Compound & System & Theory & Remark & Quadrupole coupling C_Q of ¹⁷O [MHz] \\
\hline
low-density amorphous InGaZnO$_4$ (4.75 g/cm³) & O atom (bonded to 2 In and 1 Ga; to 3 In and 1 Ga without the defect; 3.29 Å from the defect) at an O vacancy holding two H (charge +2; as one H on metal and a hydroxyl; the missing O was bonded to 2 In and 1 Ga; nearest metals Ga at 1.7 Å, In at 2.0 Å, In at 2.4 Å, Ga at 3.3 Å and Zn at 3.8 Å) & LAK on r2SCAN geometries & such values missed their lab check; a learned potential made the glass & -3.71 \\
amorphous In-Ga-Zn oxide (In:Ga:Zn = 5:1:3) & O atom (bonded to 2 In and 1 Ga; 2.87 Å from the defect) at an O vacancy holding one H (charge +1; as H on metal; the missing O was bonded to 2 In and 1 Zn; nearest metals In at 2.1 Å, In at 2.1 Å, Zn at 2.2 Å, In at 3.2 Å and Zn at 3.2 Å) & HSE06 on r2SCAN geometries & such values missed their lab check; a learned potential made the glass & 4.20 \\